Computed values

Formula; System; Method; net atoms-in-molecules (AIM) charge of the adsorbate [e]; ΔWF on adsorption [eV]; Maximum harmonic vibrational wavenumber of the adsorbate [cm^-1]
O2_ad on the iridium (211) facet already bearing Cp ligands at a surface density of 1.6 nm⁻²; 1.82 nm² of surface per periodic cell; rev-vdW-DF2; -0.80; 0.17; 567
NH2NH adsorbed on Ru(0001) with an Cl precoverage of 5.9 nm⁻²; 1.02 nm² of surface per periodic cell; rev-vdW-DF2; -0.19; -0.35; 3320
PF3-precovered Rh(111) (3.0 PF3 per nm²) with adsorbed NH2; 1.01 nm² of surface per periodic cell; rev-vdW-DF2; -0.20; -0.30; 3409